trigonal LaAgOSe (No. 156) (fixed LaAgOTe cell) was studied in DFT (PBEsol), where its mean nearest-neighbour (NN) spacing equals 2.482 Å and its average distance from the Se site to its 3 nearest neighbors equals 2.537 Å.

Within DFT (PBE), rhombohedral Ag6BiSbSe6 (No. 146) (+4.5% [11-20]/[1-100] shear strain) is found to have a mean nearest-neighbour (NN) spacing of 2.617 Å, a min. Ag–1NN distance of 2.586 Å and a distance from silver to the furthest atom in its first coordination sphere of 3.522 Å.